DFT results

bismuth pyrotitanate (space group I-42d), gap: HSE06, wavelength: 589, thickness: 500 by an independent-particle absorption spectrum with spin-orbit coupling (r2SCAN, with HSE06's shift) -> calculated energy of the absorption threshold above the fundamental gap, including spin–orbit interaction 0.02 eV, real part of the complex refractive index at 589 nm including spin-orbit effects 2.68, birefringence Δn at 589 nm including spin-orbit coupling 0.044
ScAlTeO6 (space group P4_2nm), gap: HSE06, wavelength: 589, thickness: 500 by an independent-particle absorption spectrum with spin-orbit coupling (r2SCAN, with HSE06's shift) -> calculated energy of the absorption threshold above the fundamental gap, including spin–orbit interaction 0.68 eV, real part of the complex refractive index at 589 nm including spin-orbit effects 1.94, birefringence Δn at 589 nm including spin-orbit coupling 0.098